crystal  case  theory  remark  atomic charge of Hf from Bader analysis [e]  summed ligand Bader charge [e]  outward shift of the Hf atom [angstrom]  shortest bond length between the Hf atom and the surface [angstrom]  number of remaining Hf–surface bonds
amorphous HfF<sub>4</sub> model  top Hf atom (originally bonded to 6 F) carrying 2 H (the surface has 2 F fewer), A = 1.39 nm² per surface cell  r2SCAN+rVV10  one site of one small amorphous model  2.72  -1.13  -0.21  2.07  2
HfF<sub>4</sub>(100) surface  top Hf atom (originally bonded to 6 F) carrying 1 PMe3, A = 1.52 nm² per surface cell  r2SCAN+rVV10  -  2.81  0.27  0.07  2.07  5
amorphous HfO2 with 6.7 F per nm²  top Hf atom (originally bonded to 5 F and 1 O) carrying 2 I (the surface has 2 F fewer), 1.19 nm² cell  r2SCAN+rVV10  a state may be metastable; one patch of a glass that a learned potential made; the surface is metastable, as it has a lower form  2.66  -1.16  0.06  1.99  5
m-HfO<sub>2</sub>(-111) fluorinated to 18.3 F per nm²  top Hf atom (originally bonded to already come out onto the surface, 6.3 Å from its site, and has 6 F) carrying 2 Br (the surface has 2 F fewer), restructured surface, 1.31 nm² supercell  r2SCAN+rVV10  the surface has many rebuilt forms, and lower ones may exist; the surface is metastable, as it has a lower form  2.62  -1.16  0.00  2.18  3